Task: estimate the DFT-PBEsol result for the RhIrLaAs2 (100) surface (P4/nmm, tetragonal) (8.6 Å thin film).
Answer: electronic DOS in a window of about ±0.2 eV centered on the Fermi energy 0.562 states/eV per atom

Q: What does DFT-PBEsol give for Cd-site Hg (Hg_{Cd}) in CdNa2STe (P3m1, trigonal) (on 1 of 9 sublattice sites)?
A: The substitutional energy is 0.56 eV.

Q: What does PET-OMAD-S (machine-learned potential) give for IrRu3Hf4 (I4/mmm, tetragonal)?
A: The shear modulus (VRH average) is 80.10 GPa, the Hill-averaged Young's modulus is 211.9 GPa, the C11 is 308.2 GPa, the C12 is 140.1 GPa, the C13 is 148.4 GPa and the C33 is 302.1 GPa.

Q: What does DFT (LDA) give for the (101) surface of Y5Sn3 (I4/mcm) (5.4 Å film)?
A: The electronic DOS in a window of about ±0.2 eV centered on the Fermi energy is 1.175 states/eV per atom.